DFT results

MnTiIrO6 [P21/c] | r2SCAN+U | V/N: 10.1 Å³ per atom
Hf$_2$Ti$_3$Fe$_8$Sb$_3$ [Pm$\bar{3}$m, #221] | DFT (r2SCAN) | calculated band gap E$_g$: 0.00 eV
Ni$_3$WO$_6$ [R3, #146] | r2SCAN+U | rigidity modulus: 79 GPa | modulus of elasticity in tension: 208 GPa
SrCoO$_2$ [Pca2$_1$, #29] | hybrid DFT (HSE06) | calculated band gap E$_g$: 2.87 eV